- diamond-cubic Si, zinc hopping between interstitial positions, neutral: DFT-HSE06 migration energy Em for 3D transport 0.98 eV
- corundum Al2O3, palladium hopping between interstitial positions, +2 charge state, unpaired electrons: 2: RPA+ on HSE06's orbitals (remark: If the spin changes on the way, to 0 unpaired electrons, the barrier in r2SCAN could be as low as 2.42 eV; If the spin changes on the way, to 0 unpaired electrons, the barrier in HSE06 could be as low as 2.41 eV; this method missed its lab check) migration energy Em for 3D transport 3.18 eV
- GaNbO4 [C2/m], Ga migration by the vacancy mechanism, charge: 3, path: the easiest: r2SCAN on a learned potential's paths migration barrier 1.56 eV
- garnet Y3Al5O12, gold hopping between interstitial positions, +1 charge state: DFT-HSE06 migration barrier for 3D percolation 0.86 eV
- LaAlO3 [R-3c], Ga migration by the interstitial mechanism, rhombohedral, charge +3: DFT-r2SCAN [1 2 -1] migration barrier 0.52 eV, Em (3D, upper bound) 0.61 eV
- ordered ferroelectric HfZrO4, gallium hopping between interstitial positions, +3 charge state: DFT-HSE06 [1 0 0] migration barrier 2.09 eV
- rock-salt CsF, cesium vacancy (Va(Cs)) diffusion, -1 charge state: RPA+ on HSE06's orbitals 1NN hop barrier (d = 4.25 Å) 0.72 eV
- wurtzite ZnO, fluorine hopping between interstitial positions, -1 charge state: DFT-HSE06 (remark: this method missed its lab check) (0 0 1) in-plane migration barrier 0.77 eV